Simulation summary

crystal, symmetry, theory, average Ag-site bond length (2 nearest neighbors) [angstrom]
Ag7InO4, "P2/m, no. 10", DFT-PBEsol, 2.074
AgCd4GaO6, "P2/m, no. 10", DFT-PBEsol, 2.334